DFT results

Y2Ga2Se in R-3m by PBEsol -> frequency of the lowest Γ-point optical mode (negative values denote imaginary frequencies) 118.3 cm⁻¹, phonon-limited basal-plane resistivity at 300 K 45.81 μΩ-cm, phonon-limited electrical resistivity ρc at 300 K 33.33 μΩ-cm, electron-phonon coupling strength λ 0.324, electronic mean free path at T = 300 K 9.310 nm